{"formula": "SrCuCo2F8", "sg": "Cmmm", "case": "(010) surface, 10.8 Å film", "xc": "LDA (VWN)", "remark": "doubtful: it includes the strain energy of another functional's geometry", "surface energy [J/m²]": 0.36}
{"formula": "CaMg5As4", "sg": "P-3m1", "case": "(11-20) surface, 8.6 Å film", "xc": "HSE06", "surface energy [J/m²]": 0.82}
{"formula": "Sc₅PS₄(001) surface", "sg": "Immm", "case": "9.1 Å film", "xc": "optB88-vdW", "remark": "doubtful: it includes the strain energy of another functional's geometry", "surface energy [J/m²]": 1.37}
{"formula": "Ti₃CoS₆(112̄0) surface", "sg": "R3̄", "case": "5.7 Å film", "xc": "r²SCAN", "surface energy [J/m²]": 0.73}
{"formula": "CoAsTe(001) surface", "sg": "P2₁3", "case": "5.9 Å film", "xc": "HSE06", "surface energy [J/m²]": 0.83}
{"formula": "ordered In₀.₅Ga₀.₅Sb(010) surface", "sg": "Pmc2₁", "case": "7.7 Å film", "xc": "PET-MAD-S 1.6 (machine-learned potential)", "surface energy [J/m²]": 0.43}
{"formula": "V2AuS4", "sg": "Imm2", "case": "(110) surface, 15.3 Å film", "xc": "r²SCAN", "surface energy [J/m²]": 0.93}
{"formula": "Co8Au", "sg": "I4/mmm", "case": "(001) surface, 3.5 Å film", "xc": "r²SCAN", "surface energy [J/m²]": 2.16}
{"formula": "Ir3RhAl4", "sg": "I4/mmm", "case": "(100) surface, 10.6 Å film", "xc": "r2SCAN+SOC", "remark": "doubtful: it includes the strain energy of another functional's geometry", "surface energy [J/m²]": 2.02}
{"formula": "AlBiS2", "sg": "P2/c", "case": "(001) surface, 11.8 Å film", "xc": "PET-OMat-S (machine-learned potential)", "surface energy [J/m²]": 0.27}
{"formula": "MgZrAg(100) surface", "sg": "P4/nmm", "case": "11.5 Å film", "xc": "MACE-MPA-0 (machine-learned potential)", "surface energy [J/m²]": 1.21}
{"formula": "La₃Pt₃P₂(001) surface", "sg": "Cmcm", "case": "7.7 Å film", "xc": "r2SCAN+SOC", "remark": "doubtful: it includes the strain energy of another functional's geometry", "surface energy [J/m²]": 1.19}